Calculated properties

Compound & Symmetry & System & Theory & Average DOS within approximately ±0.2 eV of the Fermi level [states/eV per atom] \\
\hline
Mo₂NbS₃Se₃ & No. 156 & uniaxial [11̄00] strain of -1% & DFT-LDA & 0.308 \\